DFT results

Calculations on Na3NbO4 in P63mc with DFT (r2SCAN) yield a calculated Eg of 4.64 eV.
Calculations on GeTa2O6 in Pmn21 (start: r²SCAN) with GW (G0W0@r2SCAN) yield a calculated Eg of 2.76 eV.